NiAu₂ (I4/mmm, #139) | PBEsol+DMFT | largest lasting magnetic moment of any d shell in the paramagnetic regime: 0.363 μ_B | maximum equal-time d-shell moment: 1.005 μ_B | mass enhancement m*/m: 2.176
MgRh₃In₂(010) (Cmmm, #65), 13.4 Å thick | PBEsol+DMFT | largest lasting magnetic moment of any d shell in the paramagnetic regime: 0.061 μ_B | maximum equal-time d-shell moment: 1.113 μ_B | mass enhancement m*/m: 1.134
BiFeO3 (R-3), Zn substituting for Bi, 1 in 8 | PBEsol+DMFT | largest lasting magnetic moment of any d shell in the paramagnetic regime: 4.731 μ_B | maximum equal-time d-shell moment: 4.756 μ_B
MnRh₂S₄ (I4₁/amd, #141) | PBEsol+DMFT | largest lasting magnetic moment of any d shell in the paramagnetic regime: 4.684 μ_B | maximum equal-time d-shell moment: 4.721 μ_B
MnPt14Pd (P4/mmm) | PBEsol+DMFT | largest lasting magnetic moment of any d shell in the paramagnetic regime: 3.669 μ_B | maximum equal-time d-shell moment: 3.781 μ_B
MgCu₂O₄ (Imma, #74), substitutional N impurity at the O site (next to 2 Cu and 2 Mg), doped with 6.25% nitrogen | PBEsol+DMFT | largest lasting magnetic moment of any d shell in the paramagnetic regime: 0.531 μ_B | maximum equal-time d-shell moment: 1.004 μ_B
MgVO₃ (Cmcm, #63), substitutional Zn impurity at the vanadium site, doped with 25% zinc | PBEsol+DMFT | largest lasting magnetic moment of any d shell in the paramagnetic regime: 1.016 μ_B | maximum equal-time d-shell moment: 1.634 μ_B
α-NiMoO₄, substitutional Na impurity at the Mo site (site 2 of 2), 1 in every 4 substituted | PBEsol+DMFT | largest lasting magnetic moment of any d shell in the paramagnetic regime: 1.795 μ_B | maximum equal-time d-shell moment: 1.859 μ_B
Zr₂FeZn (Cmmm, #65) | PBEsol+DMFT | largest lasting magnetic moment of any d shell in the paramagnetic regime: 0.688 μ_B | maximum equal-time d-shell moment: 1.834 μ_B | mass enhancement m*/m: 1.728
ZrMnGe, (001) slab, about 14 Å thick, orientation given in the ordered crystal's axes, with tantalum in place of the outermost zirconium | PBEsol+DMFT | largest lasting magnetic moment of any d shell in the paramagnetic regime: 0.462 μ_B | maximum equal-time d-shell moment: 1.930 μ_B | mass enhancement m*/m: 1.470
Heusler Co₂MnGa, substitutional Au impurity at the Mn site, 1 in every 8 substituted | PBEsol+DMFT | largest lasting magnetic moment of any d shell in the paramagnetic regime: 3.365 μ_B | maximum equal-time d-shell moment: 3.564 μ_B
MoCuAl₄ (P4/mmm, #123) | PBEsol+DMFT | largest lasting magnetic moment of any d shell in the paramagnetic regime: 0.269 μ_B | maximum equal-time d-shell moment: 1.801 μ_B
Sr₃CaFe₄O₁₂ (P4/mmm, #123), neutral Sr monovacancy (site 2 of 3), simulation box of 40 atoms | PBEsol+DMFT | largest lasting magnetic moment of any d shell in the paramagnetic regime: 3.506 μ_B | maximum equal-time d-shell moment: 3.702 μ_B
Fe5NiAl6 (Cmmm), (010) surface, 6.0 Å film | PBEsol+DMFT | largest lasting magnetic moment of any d shell in the paramagnetic regime: 1.438 μ_B | maximum equal-time d-shell moment: 2.074 μ_B | mass enhancement m*/m: 2.960
MgZnMo2N4 (P-3m1) | PBEsol+DMFT | largest lasting magnetic moment of any d shell in the paramagnetic regime: 0.046 μ_B | maximum equal-time d-shell moment: 1.654 μ_B
Mg₃MoN₃(001) (Cmcm, #63), 4.4 Å thick | PBEsol+DMFT | largest lasting magnetic moment of any d shell in the paramagnetic regime: 0.194 μ_B | maximum equal-time d-shell moment: 1.728 μ_B
Mn₄Co₅Pd (P4/mmm, #123) | PBEsol+DMFT | largest lasting magnetic moment of any d shell in the paramagnetic regime: 3.111 μ_B | maximum equal-time d-shell moment: 3.376 μ_B
V₃Ga₂, (100) slab, ca. 10 Å thick | PBEsol+DMFT | largest lasting magnetic moment of any d shell in the paramagnetic regime: 0.760 μ_B | maximum equal-time d-shell moment: 2.183 μ_B | mass enhancement m*/m: 1.487
L12 CrPd₃, neutral interstitial H, simulation box of 32 atoms | PBEsol+DMFT | largest lasting magnetic moment of any d shell in the paramagnetic regime: 4.394 μ_B | maximum equal-time d-shell moment: 4.475 μ_B
HMnOCl (Cmc21) | PBEsol+DMFT | largest lasting magnetic moment of any d shell in the paramagnetic regime: 4.873 μ_B | maximum equal-time d-shell moment: 4.886 μ_B
CrPd₆Zn (Pmmm, #47) | PBEsol+DMFT | largest lasting magnetic moment of any d shell in the paramagnetic regime: 4.096 μ_B | maximum equal-time d-shell moment: 4.223 μ_B
MnAuAg(100) (I4mm, #107), 6.6 Å thick | PBEsol+DMFT | largest lasting magnetic moment of any d shell in the paramagnetic regime: 3.971 μ_B | maximum equal-time d-shell moment: 4.022 μ_B
MnPt₃Sb₈ (R-3, #148) | PBEsol+DMFT (remark: not the ground state) | largest lasting magnetic moment of any d shell in the paramagnetic regime: 2.889 μ_B | maximum equal-time d-shell moment: 3.135 μ_B
Pt3Ni2Al (Cmmm), (010) surface, 11.6 Å film | PBEsol+DMFT | largest lasting magnetic moment of any d shell in the paramagnetic regime: 0.718 μ_B | maximum equal-time d-shell moment: 1.062 μ_B | mass enhancement m*/m: 2.040
NbS₃-I, substitutional vanadium impurity at the Nb site (site 1 of 2), 1 in every 8 substituted | PBEsol+DMFT | largest lasting magnetic moment of any d shell in the paramagnetic regime: 0.145 μ_B | maximum equal-time d-shell moment: 1.741 μ_B
Tl₂MnSiSe₄ (I-42m, #121), neutral Tl-on-Si antisite defect, simulation box of 32 atoms | PBEsol+DMFT (remark: not the ground state) | largest lasting magnetic moment of any d shell in the paramagnetic regime: 4.718 μ_B | maximum equal-time d-shell moment: 4.750 μ_B
Na8Cu5O10 (Cm) | PBEsol+DMFT | largest lasting magnetic moment of any d shell in the paramagnetic regime: 0.731 μ_B | maximum equal-time d-shell moment: 0.908 μ_B
D019 WIr₃, substitutional Mn impurity at the W site, doped with 25% manganese | PBEsol+DMFT | largest lasting magnetic moment of any d shell in the paramagnetic regime: 3.248 μ_B | maximum equal-time d-shell moment: 3.519 μ_B
Mn₂InTaO₆ (R3, #146), neutral Ta-on-Mn antisite defect (6-fold site), simulation box of 40 atoms | PBEsol+DMFT | largest lasting magnetic moment of any d shell in the paramagnetic regime: 4.831 μ_B | maximum equal-time d-shell moment: 4.849 μ_B
La₂Ni₄AlP₃ (P-4m2, #115), substitutional Ga impurity at the Al site, 1 in every 4 substituted | PBEsol+DMFT | largest lasting magnetic moment of any d shell in the paramagnetic regime: 0.079 μ_B | maximum equal-time d-shell moment: 1.007 μ_B
SrCaNb2O6 (I-42m), (100) surface, 8.4 Å film | PBEsol+DMFT | largest lasting magnetic moment of any d shell in the paramagnetic regime: 0.438 μ_B | maximum equal-time d-shell moment: 1.508 μ_B | mass enhancement m*/m: 1.558
NaSrRu₂O₆ (Pmc2₁, #26) | PBEsol+DMFT | largest lasting magnetic moment of any d shell in the paramagnetic regime: 1.444 μ_B | maximum equal-time d-shell moment: 2.057 μ_B